First-principles data

According to TASK on r2SCAN geometries, GaAs (F-43m) with a substitutional selenium concentration of 1.4×10²¹ cm⁻³ (6.25% of the arsenic sublattice) (periodic array of neutral dopants, at the undoped r2SCAN lattice, no spin-orbit coupling) (remark: not checked against measurements) has a Fermi level above the conduction band edge (undoped host with as many electrons in rigid bands) of 0.816 eV and a density of states at the Fermi level (undoped host with as many electrons in rigid bands) of 6.2e+21 per eV per cm³.

According to TASK on r2SCAN geometries, SiGe (F-43m) with P replacing 0.926% of the Ge atoms (2.2×10²⁰ cm⁻³) (ordered alloy, periodic array of neutral dopants, at the undoped r2SCAN lattice, no spin-orbit coupling) (remark: not checked against measurements) has a Fermi level above the conduction band edge (undoped host with as many electrons in jellium) of 0.103 eV.

At the TASK on r2SCAN geometries level, crystalline Si3Ge (P-4m2) with 7.5×10²⁰ cm⁻³ of Sb impurities at 6.25% Ge-site occupancy (ordered alloy, periodic array of neutral dopants, at the undoped r2SCAN lattice, no spin-orbit coupling) (remark: not checked against measurements; the sampled k-points may miss some valleys) shows a Fermi level above the conduction band edge (undoped host with as many electrons in jellium) of 0.466 eV.

At the LAK on r2SCAN geometries level, 3C-SiC (F-43m) with Bi on 3.7% of the C sites (1.8×10²¹ cm⁻³) (periodic array of neutral dopants, at the undoped r2SCAN lattice, no spin-orbit coupling) (remark: not checked against measurements) shows a Fermi level above the conduction band edge (undoped host with as many electrons in rigid bands) of 0.694 eV and a density of states at the Fermi level (undoped host with as many electrons in rigid bands) of 4.4e+21 per eV per cm³.

At the TASK on r2SCAN geometries level, ZnO (P63mc) at a doping level of 2.6×10²¹ cm⁻³ (6.25% substitution of Zn by La) (periodic array of neutral dopants, at the undoped r2SCAN lattice, no spin-orbit coupling) (remark: not checked against measurements) shows a Fermi level above the conduction band edge (undoped host with as many electrons in jellium) of 1.741 eV.

According to TASK on r2SCAN geometries, InGaZnO4 (R3m) with Ge on 11.1% of the Ga sites (1.4×10²¹ cm⁻³) (crystal with Ga and Zn in separate layers, periodic array of neutral dopants, at the undoped r2SCAN lattice, no spin-orbit coupling) (remark: not checked against measurements) has a Fermi level above the conduction band edge (undoped host with as many electrons in rigid bands) of 1.249 eV and a density of states at the Fermi level (undoped host with as many electrons in rigid bands) of 2.1e+21 per eV per cm³.

According to HSE06 on r2SCAN geometries, Hf-doped InGaZnO4 (R3m, 25% of Ga sites substituted, 3.1×10²¹ cm⁻³) (crystal with Ga and Zn in separate layers, periodic array of neutral dopants, at the undoped r2SCAN lattice, no spin-orbit coupling) (remark: not checked against measurements; the Fermi level is uncertain) has a Fermi level above the conduction band edge of 2.042 eV.

At the HSE06 on r2SCAN geometries level, crystalline Si3Ge (P-4m2) with 7.5×10²⁰ cm⁻³ of Bi impurities at 2.08% Si-site occupancy (ordered alloy, periodic array of neutral dopants, site beside 2 Si and 2 Ge, at the undoped r2SCAN lattice, site symmetry mm2, no spin-orbit coupling) (remark: not checked against measurements; another form is close in energy, and other methods may prefer it; the sampled k-points may miss some valleys) shows a Fermi level above the conduction band edge of 0.336 eV.

According to DFT (r2SCAN), Sn-doped InGaZnO4 (R3m, 4% of Ga sites, 4.9×10²⁰ cm⁻³) (crystal with Ga and Zn in separate layers, periodic array of neutral dopants, at the undoped r2SCAN lattice, no spin-orbit coupling) (remark: not checked against measurements) has a Fermi level above the conduction band edge (undoped host with as many electrons in jellium) of 0.789 eV.

At the DFT (r2SCAN) level, GaAs (F-43m) with Ge on 6.25% of the Ga sites (1.4×10²¹ cm⁻³) (periodic array of neutral dopants, at the undoped r2SCAN lattice, no spin-orbit coupling) (remark: not checked against measurements; the sampled k-points may miss some valleys) shows a Fermi level above the conduction band edge (undoped host with as many electrons in jellium) of 0.868 eV.

According to DFT (r2SCAN), SiGe (F-43m) with a substitutional bismuth concentration of 1.5×10²¹ cm⁻³ (6.25% of the germanium sublattice) (ordered alloy, periodic array of neutral dopants, at the undoped r2SCAN lattice, no spin-orbit coupling) (remark: not checked against measurements; the sampled k-points may miss some valleys) has a Fermi level above the conduction band edge (undoped host with as many electrons in jellium) of 0.361 eV.

According to DFT (r2SCAN), Si-doped InGaZnO4 (R3m, 25% of In sites substituted, 3.1×10²¹ cm⁻³) (crystal with Ga and Zn in separate layers, periodic array of neutral dopants, at the undoped r2SCAN lattice, no spin-orbit coupling) (remark: not checked against measurements) has a Fermi level above the conduction band edge of 1.925 eV.

According to LAK on r2SCAN geometries, InAs (F-43m) with a substitutional silicon concentration of 1.1×10²¹ cm⁻³ (6.25% of the indium sublattice) (periodic array of neutral dopants, at the undoped r2SCAN+rVV10 lattice, no spin-orbit coupling) (remark: not checked against measurements; the sampled k-points may miss some valleys) has a Fermi level above the conduction band edge of 1.280 eV.

According to TASK on r2SCAN geometries, InGaZnO4 (R3m) with W on 6.25% of the In sites (7.7×10²⁰ cm⁻³) (crystal with Ga and Zn in separate layers, periodic array of neutral dopants, at the undoped r2SCAN lattice, site symmetry 3m, no spin-orbit coupling) (remark: not checked against measurements; dopant states pin the Fermi level, so the carrier count is an estimate) has a Fermi level above the conduction band edge (undoped host with as many electrons in rigid bands) of 0.410 eV and a density of states at the Fermi level (undoped host with as many electrons in rigid bands) of 7.7e+20 per eV per cm³.

At the LAK on r2SCAN geometries level, diamond-structure Si (Fd-3m) in which As replaces 1.56% of the atoms (N_As = 7.7×10²⁰ cm⁻³) (periodic array of neutral dopants, at the undoped r2SCAN lattice, no spin-orbit coupling) (remark: not checked against measurements) shows a Fermi level above the conduction band edge of 0.218 eV.

At the TASK on r2SCAN geometries level, 4H-SiC (P63mc) with a substitutional As concentration of 1.0×10²¹/cm³ (2.08% of C lattice sites) (periodic array of neutral dopants, site beside 4 Si (hexagonal), at the undoped r2SCAN lattice, site symmetry 3m, no spin-orbit coupling) (remark: not checked against measurements; another form is close in energy, and other methods may prefer it) shows a Fermi level above the conduction band edge (undoped host with as many electrons in jellium) of 0.382 eV.